Calculated properties

1. missing O atom near the interface of amorphous La$_2$O$_3$ with amorphous SiO$_2$, a-La$_2$O$_3$ side, 0.8 Å from interface 2, local coordination 3 La + 1 Si: DFT-r2SCAN (remark: one site in one model; shallow levels aren't counted; the defect moves or rebonds away from this site; a nearby site is lower; a lower state of another sort isn't counted; a lower structure may be missing) stable defect charge at E$_F$ − E$_V$ = 0, with E$_V$ that of a-La$_2$O$_3$ 2 e, q at E$_F$ = E$_{CBM}$ of amorphous La$_2$O$_3$ 0.00 e